At the r²SCAN level, Ca$_8$In$_2$Bi (space group C2/m) shows a states at the Fermi level per eV per atom of its element (Ca 3d) of 0.48, a states at the Fermi level per eV per atom of its element (In 5s) of 0.026, a states at the Fermi level per eV per atom of its element (In 5p) of 0.24, a states at the Fermi level per eV per atom of its element (Bi 6s) of 0.025 and a states at the Fermi level per eV per atom of its element (Bi 6p) of 0.13.
According to r²SCAN, Ta$_2$V$_3$W$_6$ (space group C2/m) has a states at the Fermi level per eV per atom of its element (Ta 5d) of 0.57, a states at the Fermi level per eV per atom of its element (V 3d) of 0.86 and a states at the Fermi level per eV per atom of its element (W 5d) of 0.35.
At the r²SCAN level, Hf$_4$Ni$_3$Pd (space group Pmm2) shows a mean Bader basin volume (Hf) of 14.3 Å³, a mean Bader basin volume (Ni) of 18.1 Å³ and a mean Bader basin volume (Pd) of 21.6 Å³.
According to r²SCAN, Y$_4$O(NO$_3$)(OH)$_9$ (space group P2$_1$) has an elastic constant (C46) of 2.1 GPa.
At the r²SCAN level, Zr$_2$AuZn$_2$ (space group C2/m) shows a mean Bader basin volume (Zr) of 16.4 Å³, a mean Bader basin volume (Au) of 24.5 Å³ and a mean Bader basin volume (Zn) of 17.2 Å³.
According to r²SCAN, TiTaMn$_4$ (space group F$\bar{4}$3m) has a log moment slope with log volume of 2.77 and a hydrostatic bulk modulus of 129 GPa.
At the r²SCAN level, CrTa$_2$Se$_4$ (space group C2/m) shows a sizes of spin moments (with spin-orbit coupling, Cr) of 3.39 μB.
According to r2SCAN+rVV10, K2LaHoS4 (space group P2/m) has a formation energy of -2.2 eV/atom.
At the r²SCAN level, Sr$_2$Cu$_5$Au$_{12}$ (space group R$\bar{3}$m) shows a mean Bader charge (Sr) of 1.49 e, a mean Bader charge (Cu) of 0.29 e and a mean Bader charge (Au) of -0.37 e.
At the r²SCAN level, La$_3$Ir$_4$Ga$_7$ (space group C2/m) shows a states at the Fermi level per eV per atom of its element (La 5d) of 0.46, a states at the Fermi level per eV per atom of its element (La 4f) of 0.081, a states at the Fermi level per eV per atom of its element (Ir 5d) of 0.48, a states at the Fermi level per eV per atom of its element (Ga 4s) of 0.051 and a states at the Fermi level per eV per atom of its element (Ga 4p) of 0.32.
At the r²SCAN level, Pd$_5$CdP (space group P4/mmm) shows a plasma frequency of 4.54 eV, a rms Fermi velocity of 6.44 ×10⁵ m/s, a resistivity times mean free path of 16.0 ×10⁻¹⁶ Ω m², a lowest plasma frequency of 4.42 eV, a highest plasma frequency of 4.78 eV and a resistivity times mean free path along best axis of 13.2 ×10⁻¹⁶ Ω m².
According to r²SCAN, Cu$_3$Au$_3$Ga (space group P6$_3$/m) has a colour CIELAB (L*) of 87, a colour CIELAB (a*) of 3, a colour CIELAB (b*) of 12 and a colour CIELAB (C*) of 13.